DFT results

fluorite-type SiO2 by PBE (remark: doubtful: it includes the strain energy of another functional's geometry) => structural energy difference relative to the P212121 form 1284 meV atom⁻¹